## aqueous [Sc(NH3)(H2O)7]³⁺, square antiprismatic, singlet
B3LYP-D4/C-PCM with no outer waters results
Sc-NH3 coordination bond length: 2.282 Å
shortest Sc–O(water) distance: 2.218 Å
maximum Sc–O distance to coordinated water: 2.280 Å